First-principles data

DFT-PBEsol predicts that Ge3Si11 in R3m (+0.5% uniaxial strain along [0001]) has a cell length a of 3.872 angstrom, a c lattice constant of 66.70 angstrom, a D_calc of 3.030 g/cc, a mean nearest-neighbour distance of 2.367 angstrom, a shortest Ge–neighbor distance in the first coordination shell of 2.381 angstrom and a longest Ge bond length in the first coordination shell of 2.453 angstrom.

DFT-r2SCAN gives elemental gallium-II in No. 220 (-1.6% strain applied along the [111] axis) a cell length a of 5.975 angstrom, a D_calc of 6.516 g/cc, a mean nearest-neighbour distance of 2.772 angstrom, a shortest Ga–neighbor distance in the first coordination shell of 2.772 angstrom, a longest Ga bond length in the first coordination shell of 2.826 angstrom and a mean ε_trans of 0.684 %. Experimentally, unstrained Ga (alpha (A11), Cmce) has a density of 5.91 g/cm³.